glassy Si₀.₈₆Ca₀.₁₄O₀.₅₉N₀.₈₅ was studied in r2SCAN+rVV10 (remark: a learned potential made the glass), where its minimum thermal conductivity at room temperature (Cahill-Pohl model) equals 1.4 W/(m·K), its high-temperature limit of the Cahill-Pohl minimum thermal conductivity equals 1.8 W/(m·K), its P-wave velocity VP equals 8.13 km/s and its transverse elastic wave velocity equals 4.62 km/s.
Within r2SCAN+rVV10, glassy C₂₇H₃₂Si₄₁ (mass density 2.045 g cm⁻³) (remark: a learned potential made the glass; the alloy has partly unmixed) is found to have a minimum thermal conductivity at room temperature (Cahill-Pohl model) of 1.3 W/(m·K), a high-temperature limit of the Cahill-Pohl minimum thermal conductivity of 1.7 W/(m·K), a P-wave velocity VP of 7.40 km/s and a transverse elastic wave velocity of 4.51 km/s.